Computed values

Within DFT (r2SCAN), Ge₃MoSiTi (C2, #5) is found to have an average nearest-neighbor distance at the 14-coordinate Mo site of 2.900 Å.